PET-OMAD-S (machine-learned potential) run on BaCa4Cd in #123 finished: Voigt–Reuss–Hill shear modulus = 10.60 GPa, polycrystalline Young's modulus (Hill) = 26.60 GPa, C11 = 35.51 GPa, C12 = 6.20 GPa, C13 = 14.21 GPa, C33 = 23.17 GPa
PET-OMat-S (machine-learned potential) run on Ru2TiAl3 in Amm2 finished: Voigt–Reuss–Hill shear modulus = 75.17 GPa, polycrystalline Young's modulus (Hill) = 193.9 GPa, highest Γ-point phonon frequency of the simulation cell = 390.6 cm-1, mixing energy relative to RuAl2 and RuTi2 in the I4/mmm structure = 36.26 meV per atom, Poisson's ratio from the Hill-averaged bulk and shear moduli = 0.289, speed of sound (longitudinal, polycrystalline) = 6.342 km s⁻¹
MACE-MPA-0 (machine-learned potential) run on TiIrAl in #189 finished: Voigt–Reuss–Hill shear modulus = 68.31 GPa, polycrystalline Young's modulus (Hill) = 180.1 GPa, C11 = 274.2 GPa, C12 = 150.8 GPa, C13 = 107.8 GPa, C33 = 224.8 GPa
PBEsol+U run on CdSnSSe in #187 finished: Voigt–Reuss–Hill shear modulus = 18.95 GPa, polycrystalline Young's modulus (Hill) = 51.90 GPa, C11 = 86.20 GPa, C12 = 49.76 GPa, C13 = 52.02 GPa, C33 = 126.0 GPa
PET-OMAD-S (machine-learned potential) run on Sr2Sn in Fm-3m finished: Voigt–Reuss–Hill shear modulus = 10.13 GPa, polycrystalline Young's modulus (Hill) = 27.05 GPa, C11 = 48.41 GPa, C12 = 16.82 GPa, C44 = 7.46 GPa, Poisson's ratio from the Hill-averaged bulk and shear moduli = 0.335
PET-OMAD-S (machine-learned potential) run on Be2ZnCdSe4 in #82 finished: Voigt–Reuss–Hill shear modulus = 32.65 GPa, polycrystalline Young's modulus (Hill) = 83.92 GPa, highest Γ-point phonon frequency of the simulation cell = 513.4 cm-1, mixing energy relative to BeCdSe2 and BeZnSe2 in the I-42d structure = 8.348 meV per atom, Poisson's ratio from the Hill-averaged bulk and shear moduli = 0.285, speed of sound (longitudinal, polycrystalline) = 4.585 km s⁻¹
DFT-LDA run on MgHg2Cd3S3Te3 in #157 finished: Voigt–Reuss–Hill shear modulus = 14.44 GPa, polycrystalline Young's modulus (Hill) = 39.66 GPa, highest Γ-point phonon frequency of the simulation cell = 370.2 cm-1, mixing energy relative to MgCdSTe and HgCdSTe in the P3m1 structure = -0.202 meV per atom, Poisson's ratio from the Hill-averaged bulk and shear moduli = 0.373, speed of sound (longitudinal, polycrystalline) = 3.415 km s⁻¹
PET-OMat-S (machine-learned potential) run on TaTiHfNb3Si4 in Pm finished: Voigt–Reuss–Hill shear modulus = 108.6 GPa, polycrystalline Young's modulus (Hill) = 270.2 GPa, highest Γ-point phonon frequency of the simulation cell = 454.7 cm-1, mixing energy relative to TaTiNb4Si4 and TaTiHf4Si4 in the P4/m structure = 0.037 meV per atom, Poisson's ratio from the Hill-averaged bulk and shear moduli = 0.244, speed of sound (longitudinal, polycrystalline) = 6.261 km s⁻¹